Relaxed structures from a DFT study of an O vacancy holding one H in amorphous In-W oxide (In:W = 5:1)

They can include metastable forms and reference structures, such as a clean host or a free molecule. Learned potentials proposed many of the starting structures, and made any amorphous part.

A periodic cell (HIn50O104W10, charge +1), relaxed in HSE06:
165
Lattice="13.115 0 0 0 13.115 0 0 0 13.115" pbc="T T T"
O 1.937 5.585 0.111
In 6.841 11.186 0.128
In 1.569 11.918 0.166
O 5.7 9.338 0.34
O 10.676 5.686 0.376
W 9.565 9.29 0.446
O 11.001 10.555 0.396
O 6.223 2.114 0.546
O 4.727 4.42 0.533
In 12.311 1.609 0.626
In 4.546 0.959 0.687
O 6.058 6.679 0.916
O 12.889 7.493 0.857
W 6.284 4.892 1.227
O 5.776 12.461 1.236
In 2.79 3.915 1.302
O 10.653 13.086 1.259
O 8.337 10.246 1.412
O 0.634 10.414 1.368
O 0.296 0.026 1.451
In 9.727 4.104 1.546
O 3.065 12.677 1.469
O 8.419 2.432 1.747
O 10.196 8.288 1.721
In 1.718 6.866 1.843
O 3.278 8.604 1.769
O 1.056 2.749 2.002
O 13.096 5.423 2.081
O 11.294 2.552 2.219
O 8.012 5.298 2.205
In 11.929 11.656 2.191
O 3.732 2.18 2.252
In 11.466 6.738 2.39
In 5.373 8.481 2.373
In 1.936 0.954 2.565
O 2.977 5.462 2.684
In 9.746 1.1 2.797
In 4.747 11.776 2.866
O 5.823 4.222 2.96
In 1.633 9.805 3.13
O 6.176 10.254 3.128
In 12.74 3.758 3.184
O 10.31 10.671 3.318
O 10.702 4.857 3.362
O 1.148 7.879 3.545
In 8.23 10.916 3.45
O 8.193 12.972 3.491
O 5.579 6.996 3.728
O 3.172 10.864 3.848
O 13.084 10.865 3.943
In 4.898 2.368 3.988
O 11.717 13.082 3.953
O 4.439 0.288 4.122
In 7.304 5.776 4.109
O 11.606 7.7 4.302
O 1.344 0.203 4.396
In 4.082 5.612 4.41
O 9.526 1.957 4.694
O 8.807 7.249 4.744
In 11.427 9.786 4.732
O 0.309 4.557 4.947
O 3.583 3.623 4.984
In 0.344 6.771 5.142
In 10.151 3.866 5.196
W 12.882 12.679 5.233
In 8.041 0.638 5.403
In 3.143 12.301 5.403
O 6.316 2.097 5.527
O 8.273 4.589 5.494
O 7.981 10.962 5.495
O 2.394 6.189 5.699
O 5.794 5.49 5.86
O 11.28 5.881 6.027
W 10.08 7.201 5.995
O 6.351 8.976 5.956
In 1.973 4.081 6.186
O 4.75 11.141 6.166
O 11.983 11.295 6.226
O 12.591 0.942 6.281
O 1.315 11.809 6.41
O 10.661 8.829 6.461
W 6.446 10.699 6.476
O 0.784 8.391 6.609
In 6.823 3.761 6.726
O 6.726 12.766 6.673
O 3.323 0.589 6.978
In 6.064 7.211 6.979
O 9.533 0.157 7.105
O 10.644 3.471 7.166
In 5.322 1.006 7.325
O 9.267 6.705 7.517
In 0.207 10.176 7.459
In 2.329 7.212 7.564
O 1.063 3.111 7.734
O 3.398 4.868 7.819
O 4.273 7.817 7.79
In 12.199 2.311 7.915
O 7.625 1.938 8.027
O 5.229 3.031 7.993
In 1.687 0.031 8.112
H 7.829 5.479 8.218
O 0.679 6.019 8.155
O 6.645 10.47 8.223
O 7.956 4.552 8.457
W 8.869 0.808 8.585
In 10.257 4.863 8.694
O 13.069 0.747 8.961
In 7.77 7.721 9.066
O 0.915 11.335 9.054
W 4.191 4.067 9.219
O 5.269 13.006 9.206
O 12.526 9.172 9.27
O 10.187 1.679 9.427
In 12.687 7.16 9.42
O 8.973 9.335 9.41
O 11.984 3.774 9.51
In 0.892 4.383 9.474
O 2.269 8.14 9.589
In 4.462 8.647 9.629
O 3.785 10.66 9.613
O 8.208 12.661 9.646
O 10.719 6.698 9.75
O 2.749 0.072 9.962
O 3.739 2.497 10.033
O 5.554 4.93 9.956
In 7.595 10.725 10.121
In 10.768 9.678 10.211
O 2.845 4.954 10.273
O 6.402 8.88 10.402
In 1.692 10.028 10.477
W 4.407 12.196 10.475
O 10.833 11.671 10.567
In 12.679 12.639 10.558
O 1.26 2.688 10.676
In 7.51 4.37 10.659
O 9.622 4.481 10.712
O 7.775 6.487 10.87
O 0.312 6.02 11.017
O 7.52 2.389 11.234
In 10.986 2.859 11.185
W 2.463 1.582 11.258
O 5.898 11.502 11.315
In 2.346 6.67 11.416
O 4.278 7.673 11.585
In 9.828 6.473 11.69
O 4.188 0.415 11.807
O 0.244 10.95 11.769
O 1.201 0.42 11.938
O 11.53 0.831 11.871
O 10.842 8.553 12.015
O 3.09 11.028 12.01
O 8.602 10.735 12.088
In 6.436 7.697 12.162
O 1.678 8.594 12.175
In 10.091 12.406 12.418
O 12.428 3.392 12.627
O 2.955 2.345 12.809
O 9.638 2.763 12.825
O 8.483 8.038 12.794
O 8.203 0.254 12.856
In 3.609 9.234 12.932
W 7.895 2.013 12.991
O 7.374 4.356 12.985
In 12.863 5.37 13.025
In 12.832 9.244 12.956

A periodic cell (HIn50O104W10, charge +1), relaxed in r2SCAN:
165
Lattice="13.115 0 0 0 13.115 0 0 0 13.115" pbc="T T T"
O 1.918 5.582 0.066
In 6.899 11.141 0.158
In 1.622 11.865 0.21
O 4.673 4.279 0.446
O 10.707 5.619 0.44
O 5.776 9.283 0.371
O 11.056 10.476 0.4
W 9.593 9.22 0.505
In 12.409 1.569 0.646
O 6.264 2.175 0.619
In 4.588 0.985 0.698
O 6.01 6.512 0.841
O 12.898 7.444 0.871
W 6.258 4.748 1.101
O 5.814 12.466 1.199
In 2.748 3.867 1.251
O 10.71 12.997 1.286
O 0.681 10.355 1.408
O 8.416 10.248 1.461
O 3.131 12.669 1.489
O 0.352 13.079 1.504
In 9.796 3.998 1.553
O 8.467 2.332 1.747
In 1.735 6.875 1.819
O 10.265 8.235 1.79
O 3.294 8.601 1.777
O 1.046 2.689 1.998
O 8.032 5.07 2.082
O 0.011 5.38 2.124
O 11.333 2.501 2.225
In 11.983 11.562 2.231
O 3.761 2.18 2.305
In 11.506 6.693 2.51
In 1.988 0.921 2.608
O 2.919 5.393 2.635
In 5.371 8.462 2.594
In 9.799 1.023 2.806
In 4.82 11.822 2.877
O 5.755 4.339 2.96
H 6.75 7.313 3.139
In 12.76 3.715 3.234
In 1.744 9.764 3.174
O 6.231 10.305 3.164
O 10.723 4.817 3.415
O 10.364 10.589 3.395
O 8.17 12.98 3.439
O 1.088 7.866 3.517
In 8.282 10.908 3.533
O 3.232 10.919 3.873
In 7.394 5.657 3.952
O 0.027 10.788 4.003
O 11.748 13.021 3.975
In 4.942 2.411 4.059
O 4.561 0.312 4.199
O 4.415 7.625 4.292
O 1.387 0.167 4.44
In 3.954 5.559 4.377
O 8.923 7.219 4.437
O 11.641 7.528 4.504
O 9.526 1.961 4.659
In 11.483 9.645 4.802
O 3.505 3.582 5.027
O 0.102 4.505 5.098
In 10.194 3.837 5.224
In 0.393 6.791 5.186
W 12.922 12.594 5.255
In 8.041 0.656 5.389
O 8.391 4.766 5.546
In 3.223 12.329 5.458
O 6.391 2.295 5.625
O 5.858 5.618 5.597
O 8.075 11.335 5.57
O 2.302 6.087 5.75
O 6.757 9.24 5.833
In 5.545 7.655 6.028
W 9.54 7.295 6.099
In 1.889 4.027 6.248
O 4.775 11.07 6.229
O 12.612 0.85 6.327
O 12.03 11.197 6.269
O 10.295 8.876 6.413
O 1.392 11.786 6.466
O 0.86 8.375 6.649
W 6.524 10.922 6.553
O 6.634 12.905 6.715
In 6.909 4.08 6.848
O 10.624 6.009 6.761
O 3.373 0.657 7.015
O 9.427 0.272 7.151
O 10.573 3.264 7.156
O 8.071 7.306 7.164
In 5.346 1.245 7.412
In 0.297 10.149 7.52
In 2.368 7.117 7.63
O 4.398 7.765 7.706
O 1.074 3.004 7.804
In 12.175 2.224 7.939
O 3.307 4.98 7.913
O 5.247 3.279 7.993
In 1.706 0.068 8.121
O 0.604 5.97 8.13
O 7.526 2.02 8.245
O 6.628 10.564 8.287
In 10.137 4.713 8.63
O 7.98 4.896 8.552
W 8.805 0.852 8.688
O 13.069 0.705 9.008
O 0.95 11.321 9.115
In 8.176 7.411 9.242
O 5.32 13.052 9.222
W 4.166 4.152 9.303
In 12.428 7.043 9.288
O 12.532 9.08 9.27
O 9.073 9.29 9.345
O 10.189 1.667 9.502
O 11.955 3.767 9.473
In 0.852 4.365 9.506
O 10.37 6.727 9.595
O 2.403 8.106 9.568
In 4.574 8.615 9.562
O 3.845 10.634 9.597
O 8.216 12.616 9.691
O 2.789 0.051 9.961
O 3.785 2.516 10.029
O 5.505 5.003 10.1
In 7.679 10.609 10.121
O 6.564 8.636 10.213
In 10.816 9.661 10.279
O 2.77 4.937 10.367
In 1.78 10.004 10.5
W 4.493 12.169 10.478
In 7.537 4.272 10.575
O 10.852 11.657 10.587
In 12.726 12.585 10.602
O 1.272 2.632 10.668
O 9.682 4.425 10.767
O 0.181 6.061 10.97
O 7.792 6.372 11.029
W 2.494 1.529 11.246
O 7.551 2.278 11.215
In 11.043 2.816 11.2
O 5.963 11.383 11.288
In 2.302 6.712 11.385
O 4.324 7.696 11.56
O 4.267 0.39 11.801
In 9.82 6.364 11.791
O 0.283 10.903 11.798
O 11.588 0.79 11.911
O 1.241 0.375 11.973
O 10.845 8.432 12.029
O 3.145 11.015 12.018
O 8.654 10.638 12.094
In 6.441 7.644 12.164
O 1.721 8.59 12.189
In 10.128 12.354 12.455
O 12.489 3.367 12.632
O 2.976 2.281 12.824
O 9.676 2.66 12.825
O 8.204 0.163 12.879
O 7.395 4.278 12.86
O 8.476 7.975 12.894
W 7.931 1.945 12.995
In 12.857 5.372 13.037
In 3.699 9.223 12.955
In 12.859 9.198 12.973

A periodic cell (HIn50O104W10, charge +1), relaxed in HSE06:
165
Lattice="13.115 0 0 0 13.115 0 0 0 13.115" pbc="T T T"
O 1.922 5.587 0.067
In 6.891 11.122 0.17
In 1.622 11.883 0.205
O 10.707 5.625 0.423
O 5.782 9.279 0.352
O 11.052 10.48 0.413
O 4.69 4.259 0.484
W 9.601 9.228 0.487
O 6.272 2.122 0.6
In 4.583 0.974 0.702
In 12.393 1.592 0.655
O 6.027 6.499 0.801
O 12.91 7.463 0.879
W 6.268 4.76 1.106
O 5.795 12.442 1.194
In 2.756 3.862 1.263
O 10.702 13.004 1.304
O 0.687 10.383 1.4
O 8.412 10.216 1.458
O 3.115 12.684 1.488
O 0.341 13.101 1.485
In 9.792 4.016 1.552
O 8.466 2.356 1.738
In 1.745 6.876 1.805
O 10.247 8.219 1.752
O 3.319 8.604 1.762
O 1.054 2.702 2.024
O 8.026 5.082 2.088
O 13.11 5.39 2.105
O 11.33 2.515 2.233
In 11.979 11.582 2.238
O 3.76 2.168 2.308
In 11.508 6.703 2.495
In 1.972 0.922 2.606
O 2.909 5.392 2.631
In 5.356 8.482 2.622
In 9.77 1.044 2.792
In 4.819 11.829 2.881
O 5.759 4.363 2.962
H 6.73 7.314 3.101
In 12.757 3.74 3.225
In 1.739 9.784 3.156
O 6.228 10.314 3.166
O 10.719 4.819 3.416
O 10.361 10.589 3.386
O 1.169 7.875 3.507
In 8.287 10.913 3.515
O 8.179 12.974 3.453
O 3.238 10.912 3.858
In 7.369 5.655 3.955
O 0.018 10.781 3.984
O 11.766 13.009 3.998
In 4.908 2.401 4.074
O 4.54 0.304 4.197
O 4.411 7.614 4.294
O 1.391 0.14 4.429
In 3.943 5.561 4.366
O 11.699 7.563 4.443
O 8.88 7.206 4.496
O 9.504 1.952 4.653
In 11.466 9.645 4.789
O 3.493 3.597 5.02
O 0.155 4.554 5.05
In 0.434 6.823 5.15
In 10.15 3.826 5.207
W 12.94 12.572 5.255
In 8.024 0.657 5.383
O 8.348 4.725 5.526
In 3.234 12.299 5.46
O 6.363 2.289 5.621
O 5.843 5.626 5.605
O 8.057 11.275 5.553
O 2.317 6.104 5.772
O 6.728 9.191 5.892
In 5.481 7.643 6.047
W 9.492 7.299 6.148
In 1.884 4.057 6.235
O 4.78 11.035 6.23
O 12.642 0.81 6.337
O 12.051 11.163 6.255
O 10.28 8.861 6.398
W 6.526 10.895 6.544
O 1.402 11.759 6.457
O 0.871 8.369 6.649
O 6.602 12.883 6.645
In 6.868 4.066 6.834
O 10.584 6.023 6.757
O 3.382 0.603 7.029
O 9.402 0.259 7.147
O 10.66 3.297 7.115
O 8.066 7.284 7.253
In 5.346 1.212 7.414
In 0.295 10.126 7.518
In 2.345 7.124 7.654
O 4.366 7.771 7.73
O 1.067 3.06 7.791
In 12.216 2.224 7.928
O 3.324 4.98 7.92
O 5.22 3.244 7.992
In 1.726 13.112 8.132
O 0.602 5.995 8.184
O 7.48 1.927 8.25
O 6.675 10.601 8.275
O 7.999 4.747 8.521
In 10.134 4.682 8.62
W 8.804 0.835 8.687
O 13.101 0.692 8.998
O 0.964 11.282 9.108
O 12.493 9.071 9.24
O 5.318 13.029 9.235
W 4.161 4.143 9.295
In 12.412 7.045 9.33
In 8.21 7.496 9.297
O 9.095 9.347 9.391
O 10.161 1.701 9.477
O 11.956 3.75 9.478
In 0.844 4.37 9.514
O 10.361 6.717 9.601
O 2.398 8.119 9.587
In 4.57 8.611 9.575
O 3.866 10.631 9.628
O 8.259 12.609 9.707
O 2.801 0.048 9.968
O 3.779 2.52 10.042
O 5.506 4.979 10.071
In 7.672 10.637 10.14
O 6.563 8.665 10.22
In 10.846 9.706 10.298
O 2.77 4.942 10.356
In 1.796 10.009 10.518
W 4.493 12.172 10.493
In 7.547 4.271 10.551
O 10.881 11.685 10.625
In 12.738 12.616 10.62
O 1.286 2.631 10.666
O 9.685 4.437 10.761
O 0.178 6.063 10.991
O 7.785 6.372 11.002
W 2.502 1.537 11.245
O 7.559 2.297 11.215
In 11.034 2.828 11.205
O 5.963 11.404 11.304
In 2.302 6.711 11.386
O 4.332 7.7 11.553
O 4.259 0.393 11.806
In 9.816 6.358 11.785
O 0.292 10.904 11.791
O 11.587 0.812 11.922
O 1.254 0.372 11.953
O 10.87 8.463 12.022
O 3.148 11.011 12.033
O 8.652 10.668 12.115
In 6.448 7.656 12.157
O 1.731 8.588 12.194
In 10.131 12.377 12.472
O 12.481 3.377 12.637
O 2.965 2.279 12.821
O 9.673 2.691 12.828
O 8.503 7.998 12.827
O 8.233 0.202 12.871
O 7.385 4.257 12.873
In 3.711 9.218 12.95
W 7.933 1.968 12.983
In 12.862 5.374 13.04
In 12.875 9.21 12.983

A periodic cell (HIn50O104W10, charge +1), relaxed in r2SCAN:
165
Lattice="13.115 0 0 0 13.115 0 0 0 13.115" pbc="T T T"
O 1.936 5.585 0.06
In 6.883 11.209 0.138
In 1.578 11.896 0.187
O 11.03 10.527 0.343
O 10.686 5.653 0.411
O 5.729 9.346 0.37
O 6.218 2.134 0.549
O 4.714 4.398 0.498
W 9.571 9.274 0.455
In 12.329 1.564 0.613
In 4.548 0.959 0.698
O 12.885 7.459 0.82
O 6.066 6.641 0.943
W 6.295 4.837 1.193
O 10.66 13.037 1.243
In 2.79 3.924 1.308
O 5.803 12.475 1.252
O 8.38 10.266 1.44
O 0.628 10.38 1.365
In 9.729 4.045 1.54
O 3.086 12.664 1.479
O 0.314 13.113 1.483
O 8.414 2.365 1.747
O 10.26 8.295 1.731
In 1.722 6.89 1.795
O 3.29 8.636 1.778
O 1.054 2.739 1.992
O 0.022 5.409 2.087
O 11.29 2.515 2.194
O 8.021 5.221 2.18
In 11.951 11.611 2.183
O 3.748 2.186 2.266
In 11.452 6.684 2.38
In 5.399 8.486 2.391
In 1.962 0.955 2.575
O 2.971 5.489 2.681
In 9.767 1.044 2.802
In 4.839 11.788 2.921
O 5.809 4.214 2.963
In 1.722 9.826 3.101
In 12.724 3.734 3.168
O 6.237 10.237 3.188
O 10.395 10.594 3.339
O 10.725 4.825 3.365
O 1.153 7.912 3.505
In 8.31 10.845 3.521
O 8.224 12.911 3.529
O 5.57 7.007 3.761
O 3.222 10.911 3.869
O 11.725 13.07 3.923
In 4.952 2.4 4.015
O 0.049 10.862 3.954
In 7.292 5.771 4.068
O 4.531 0.321 4.165
O 1.372 0.23 4.418
In 4.082 5.592 4.422
O 8.897 7.287 4.361
O 11.647 7.534 4.357
O 9.514 1.977 4.662
In 11.579 9.677 4.711
O 3.506 3.592 4.926
O 0.134 4.555 5.007
In 0.402 6.769 5.087
In 10.2 3.875 5.205
W 12.891 12.666 5.221
In 8.065 0.66 5.423
In 3.171 12.364 5.424
O 8.359 4.721 5.488
O 6.371 2.199 5.611
O 8.012 10.892 5.565
O 2.369 6.144 5.718
O 5.799 5.439 5.851
W 9.848 7.277 5.891
O 6.298 8.943 6.022
In 1.871 4.001 6.114
O 4.752 11.163 6.151
O 11.997 11.28 6.207
O 12.572 0.924 6.277
O 10.847 5.867 6.447
O 10.608 8.836 6.371
O 1.346 11.844 6.442
O 0.753 8.446 6.537
W 6.437 10.68 6.504
O 6.757 12.769 6.687
In 7.037 3.88 6.855
O 3.367 0.685 6.995
In 6.066 7.145 7.012
O 9.571 0.118 7.115
O 8.56 7.245 7.102
O 10.509 3.262 7.151
In 5.4 1.085 7.32
In 2.248 7.293 7.549
In 0.208 10.207 7.481
O 0.998 3.038 7.701
O 3.275 4.577 7.745
O 4.221 7.719 7.797
In 12.13 2.249 7.917
In 1.698 0.106 8.105
O 7.669 1.933 8.057
O 5.415 3.147 8.122
O 0.645 6.019 8.09
O 6.544 10.492 8.274
O 8.04 4.748 8.535
W 8.9 0.768 8.603
In 10.174 4.8 8.585
O 13.072 0.761 8.997
O 0.902 11.364 9.074
W 4.136 4.022 9.176
In 7.819 7.537 9.156
O 12.515 9.132 9.243
O 5.263 13.078 9.202
In 12.506 7.088 9.313
O 11.956 3.798 9.443
In 0.868 4.376 9.411
H 5.882 5.809 9.437
O 8.938 9.275 9.366
O 10.228 1.624 9.467
O 10.477 6.748 9.546
O 2.277 8.176 9.582
In 4.514 8.652 9.592
O 3.8 10.68 9.592
O 8.202 12.628 9.662
O 2.709 0.069 9.99
O 3.688 2.481 9.951
O 5.552 5.068 10.004
In 7.593 10.671 10.117
O 2.88 5.037 10.204
In 10.731 9.634 10.171
O 6.425 8.862 10.452
In 1.715 10.042 10.475
O 10.807 11.638 10.517
W 4.423 12.216 10.467
In 12.664 12.589 10.533
In 7.637 4.29 10.584
O 1.263 2.73 10.671
O 9.732 4.49 10.775
O 0.242 6.027 10.947
O 7.759 6.408 10.991
O 7.524 2.327 11.208
In 11.03 2.842 11.17
W 2.413 1.562 11.289
O 5.905 11.525 11.322
In 2.302 6.719 11.37
O 4.274 7.676 11.583
In 9.832 6.45 11.703
O 4.177 0.459 11.797
O 0.255 10.959 11.773
O 11.539 0.793 11.859
O 1.151 0.454 12.004
O 10.837 8.477 11.976
O 3.104 11.053 12.003
O 8.623 10.688 12.08
In 6.424 7.668 12.202
O 1.689 8.614 12.195
In 10.091 12.374 12.394
O 12.462 3.362 12.62
O 2.953 2.365 12.81
O 9.651 2.684 12.815
O 8.17 0.183 12.86
O 8.477 8.01 12.85
In 12.82 9.222 12.925
In 3.644 9.252 12.925
W 7.897 1.966 12.985
O 7.398 4.306 12.954
In 12.868 5.357 13.005

A periodic cell (HIn50O104W10, charge +1), relaxed in HSE06:
165
Lattice="13.115 0 0 0 13.115 0 0 0 13.115" pbc="T T T"
O 1.938 5.587 0.072
In 6.866 11.186 0.142
In 1.569 11.912 0.177
O 11.017 10.531 0.346
O 10.685 5.659 0.392
O 5.721 9.333 0.361
W 9.567 9.279 0.441
O 6.224 2.061 0.529
O 4.729 4.375 0.541
In 12.281 1.57 0.618
In 4.533 0.944 0.703
O 12.89 7.477 0.828
O 6.066 6.639 0.917
W 6.296 4.853 1.22
O 5.768 12.44 1.238
In 2.799 3.921 1.332
O 10.652 13.053 1.255
O 8.375 10.251 1.432
O 0.628 10.407 1.359
O 0.297 0.024 1.458
In 9.719 4.064 1.54
O 3.056 12.684 1.468
O 8.414 2.384 1.745
O 10.239 8.288 1.702
In 1.719 6.885 1.796
O 3.296 8.642 1.766
O 1.071 2.765 2.037
O 0.004 5.419 2.066
O 11.287 2.527 2.207
O 8.012 5.244 2.196
In 11.947 11.636 2.183
O 3.746 2.173 2.271
In 11.451 6.696 2.364
In 5.386 8.495 2.386
In 1.939 0.962 2.565
O 2.969 5.495 2.685
In 9.75 1.069 2.803
In 4.841 11.792 2.931
O 5.82 4.211 2.974
In 1.715 9.839 3.09
In 12.718 3.76 3.16
O 6.231 10.24 3.162
O 10.384 10.615 3.317
O 10.717 4.831 3.354
O 1.204 7.92 3.503
In 8.304 10.866 3.501
O 8.232 12.923 3.54
O 5.565 6.996 3.725
O 3.216 10.92 3.848
O 0.04 10.86 3.937
O 11.748 13.068 3.935
In 4.928 2.403 4.024
In 7.289 5.789 4.085
O 4.535 0.318 4.166
O 11.67 7.575 4.31
O 1.381 0.214 4.405
In 4.078 5.608 4.424
O 8.875 7.292 4.418
O 9.503 1.987 4.665
In 11.556 9.706 4.686
O 3.507 3.616 4.928
O 0.182 4.607 4.958
In 0.417 6.802 5.069
In 10.169 3.89 5.203
W 12.911 12.661 5.218
In 8.047 0.686 5.417
In 3.181 12.353 5.42
O 8.318 4.686 5.479
O 7.988 10.855 5.534
O 6.343 2.202 5.622
O 2.381 6.164 5.736
O 5.79 5.473 5.863
W 9.891 7.286 5.896
O 6.282 8.931 6.042
In 1.867 4.034 6.102
O 4.758 11.139 6.137
O 12.019 11.278 6.196
O 12.599 0.908 6.273
O 10.899 5.865 6.33
O 10.657 8.845 6.353
O 1.357 11.83 6.43
O 0.774 8.444 6.544
W 6.438 10.67 6.492
O 6.739 12.76 6.641
In 7.003 3.886 6.858
O 3.38 0.638 7.01
In 6.051 7.151 7.044
O 9.559 0.116 7.109
O 10.569 3.305 7.14
O 8.705 7.205 7.181
In 5.402 1.069 7.325
In 0.192 10.19 7.473
In 2.243 7.304 7.561
O 0.968 3.095 7.676
O 3.273 4.522 7.757
In 12.153 2.244 7.911
O 4.213 7.677 7.853
In 1.714 0.04 8.113
O 7.655 1.888 8.054
O 5.415 3.136 8.141
O 0.663 6.04 8.14
O 6.585 10.504 8.251
O 8.055 4.685 8.531
W 8.898 0.75 8.597
In 10.178 4.768 8.617
O 13.091 0.738 8.976
In 7.793 7.549 9.145
O 0.903 11.329 9.064
W 4.133 4.009 9.185
O 12.47 9.123 9.215
O 5.265 13.063 9.216
In 0.861 4.373 9.41
H 5.879 5.797 9.438
In 12.527 7.096 9.353
O 8.928 9.254 9.426
O 10.209 1.622 9.454
O 11.96 3.762 9.466
O 10.526 6.692 9.567
O 2.264 8.198 9.594
In 4.484 8.65 9.618
O 3.814 10.684 9.609
O 8.222 12.599 9.643
O 2.724 0.067 9.987
O 3.705 2.484 9.979
O 5.556 5.056 9.993
In 7.58 10.665 10.123
O 2.896 5.045 10.197
In 10.728 9.649 10.178
O 6.396 8.864 10.448
In 1.718 10.052 10.491
O 10.82 11.637 10.542
W 4.424 12.217 10.474
In 12.659 12.599 10.532
In 7.64 4.294 10.572
O 1.289 2.724 10.652
O 9.723 4.482 10.784
O 0.256 6.019 10.967
O 7.76 6.41 10.976
O 7.531 2.354 11.224
In 11.018 2.838 11.182
W 2.417 1.558 11.289
O 5.898 11.53 11.329
In 2.301 6.713 11.382
O 4.263 7.678 11.588
In 9.835 6.452 11.688
O 4.165 0.454 11.801
O 0.253 10.959 11.767
O 11.529 0.792 11.86
O 1.155 0.443 11.969
O 10.839 8.492 11.972
O 3.097 11.044 12.01
O 8.606 10.706 12.09
In 6.425 7.673 12.192
O 1.684 8.612 12.194
In 10.087 12.378 12.403
O 12.457 3.357 12.626
O 2.929 2.353 12.811
O 9.655 2.702 12.828
O 8.479 8.032 12.815
O 8.198 0.214 12.852
In 3.635 9.248 12.924
In 12.826 9.233 12.937
W 7.898 1.98 12.988
O 7.379 4.282 12.999
In 12.872 5.346 13.009
